Ag₅Au₄Zn₂ (space group P2/m)
functional: DFT (r2SCAN)
interband imaginary permittivity ε″ at 0.5 eV: 119
interband imaginary permittivity ε″ at 0.75 eV: 58
interband imaginary permittivity ε″ at 1 eV: 35
interband imaginary permittivity ε″ at 1.25 eV: 21
interband imaginary permittivity ε″ at 1.5 eV: 14
interband imaginary permittivity ε″ at 2 eV: 8.3

La₂PtRh₃Sn₄ (space group P4̄m2)
functional: DFT (r2SCAN)
interband imaginary permittivity ε″ at 0.5 eV: 79
interband imaginary permittivity ε″ at 0.75 eV: 44
interband imaginary permittivity ε″ at 1 eV: 27
interband imaginary permittivity ε″ at 1.25 eV: 18
interband imaginary permittivity ε″ at 1.5 eV: 11
interband imaginary permittivity ε″ at 2 eV: 12

Zr3NiRh2 (space group Cmmm)
functional: DFT (r2SCAN)
interband imaginary permittivity ε″ at 0.5 eV: 68
interband imaginary permittivity ε″ at 0.75 eV: 39
interband imaginary permittivity ε″ at 1 eV: 26
interband imaginary permittivity ε″ at 1.25 eV: 22
interband imaginary permittivity ε″ at 1.5 eV: 17
interband imaginary permittivity ε″ at 2 eV: 10

AlMgPd₆ (space group P4/mmm)
functional: DFT (r2SCAN)
interband imaginary permittivity ε″ at 0.5 eV: 75
interband imaginary permittivity ε″ at 0.75 eV: 51
interband imaginary permittivity ε″ at 1 eV: 27
interband imaginary permittivity ε″ at 1.25 eV: 19
interband imaginary permittivity ε″ at 1.5 eV: 21
interband imaginary permittivity ε″ at 2 eV: 22

C₄Hf₂NbSc (space group P2/m)
functional: DFT (r2SCAN)
interband imaginary permittivity ε″ at 3 eV: 13
interband imaginary permittivity ε″ at 5 eV: 10

AuHf₄S₈ (space group F4̄3m)
functional: DFT (r2SCAN)
interband imaginary permittivity ε″ at 3 eV: 7.6
interband imaginary permittivity ε″ at 5 eV: 3.9

Pt2RhTe6 (space group C2/m)
functional: r2SCAN+rVV10
interband imaginary permittivity ε″ at 0.5 eV: 20
interband imaginary permittivity ε″ at 0.75 eV: 14
interband imaginary permittivity ε″ at 1 eV: 16
interband imaginary permittivity ε″ at 1.25 eV: 20
interband imaginary permittivity ε″ at 1.5 eV: 17
interband imaginary permittivity ε″ at 2 eV: 19

CPuRu₃ (space group Pm3̄m)
functional: DFT (r2SCAN)
interband imaginary permittivity ε″ at 3 eV: 19
interband imaginary permittivity ε″ at 5 eV: 14